Simulation summary

PBE+D3(BJ) predicts that YLuCl6 (space group C2) has a volume per atom of 29 Å³ per atom.
PBE predicts that a (010) surface slab of Li2Ga (with a thickness of about 9 Å) has an electron work function of 3.5 eV.
r2SCAN+SOC predicts that the (100) surface of Ta2CN (space group No. 44) (7.4 Å thick film) has a N(E) within ~0.2 eV of EF of 0.511 states/eV per atom.
HSE06 predicts that ordered InSnO3I0.5Br0.5 (space group No. 69) (remark: doubtful: the step to a band edge, which was taken from another method's bands, may not hold here) has a theoretical Eg of 0.2 eV.
PBE predicts that a neutral Se vacancy in a sheet of WSSe (36-atom cell) (remark: doubtful) has an ionization energy of 5.1 eV.
PBE predicts that ordered Ga0.5ScAl0.5BN3 (space group No. 8) has a mean electronic dielectric constant ε∞ of 6.377 and a mean long-wavelength refractive index of 2.525.
r²SCAN gives Ge5C7 (space group No. 8) an average distance between Ge and its 3 nearest neighbours of 2.117 Å.
PBE predicts that V6PtSi (space group No. 200) has a lattice constant a of 4.760 Å.
PBEsol predicts that the (10-10) surface of InAlO3 (space group No. 194) (8.5 Å thick film) has an E_surf of 1.1 J m-2.
PET-OMAD-S (machine-learned potential) gives the (001) surface of CrB-type CaSi (space group Cmcm) (9.7 Å film) an E_surf of 0.9 J m-2.
PBE predicts that ordered Ge1.5Sn0.5SiN4 (space group No. 166) has a polycrystalline longitudinal sound velocity of 8.739 km s⁻¹, a S-wave velocity of the polycrystalline material of 5.340 km s⁻¹ and a Debye temperature (elastic) of 810.3 K.
LDA gives the (100) surface of TiIrO4 (space group No. 65) (12.8 Å thick film) an electron work function of 6.3 eV.